First-principles data

* lattice diffusion of Ag in Ru: PBEsol (remark: the same calculation in r2SCAN missed its lab check) migration barrier of the Ag_Ru–V_Ru complex 2.45 eV